- wurtzite AlN, (Ti_Al–Li_Al) defect complex, charge +1, spin 1, about C1 symmetry, nucleus: Ti with 4 N at 1.84 to 1.94 Å, part of the defect, 5.0 Å from the atom with the most spin: DD-PBE0 on HSE06 geometries (remark: transition-metal guests' couplings missed their lab check; the ground state is unsure) ⁴⁷Ti Fermi contact term a_iso -0.27 MHz, axial component of the ⁴⁷Ti hyperfine tensor, (A∥ − a_iso)/2 0.05 MHz
- antiferrodistortive SrTiO3, Cr_Ti, charge -1, spin 3/2, about C1 symmetry, nucleus: Ti with 6 O at 1.86 to 2.05 Å, 3.84 Å from the atom with the most spin, mean of 3 alike: r²SCAN on HSE06 geometries (remark: hardly checked against measurements for such a metal; some of the distortion may be the host's own; its structure isn't quite that of the measured centre; in a test radical the isotropic part was over 25% off the all-electron value) ⁴⁷Ti Fermi contact term a_iso 0.90 MHz, axial component of the ⁴⁷Ti hyperfine tensor, (A∥ − a_iso)/2 -0.05 MHz
- rutile (TiO2), (V_O–Mg_Ti) defect complex, charge -1, spin 1/2, about C1 symmetry, nucleus: Ti with 6 O at 1.97 to 2.05 Å, with the most spin: HSE06 (remark: hardly checked against measurements for such a metal; much of the isotropic part may be the PAW potential's error; the orbital term is left out, and may be large) ⁴⁷Ti Fermi contact term a_iso 31.1 MHz
- baddeleyite-type HfO2, (Ti_Hf–Si_Hf) defect complex, charge -1, spin 1/2, about C1 symmetry, nucleus: Ti with 7 O at 2.01 to 2.33 Å and 1 Si at 2.83 Å, part of the defect and with the most spin: HSE06 (remark: transition-metal guests' couplings missed their lab check; much of the isotropic part may be the PAW potential's error; the orbital term is left out, and may be large) ⁴⁷Ti Fermi contact term a_iso 45.2 MHz